Simulation summary

## RuPd5 (P-62m)
DFT (r2SCAN) results
remark: without LO-TO splitting
highest zone-center phonon: 220 cm-1

## TiMoSi2 (Pmm2)
DFT (PBEsol) results
remark: without LO-TO splitting
highest zone-center phonon: 435 cm-1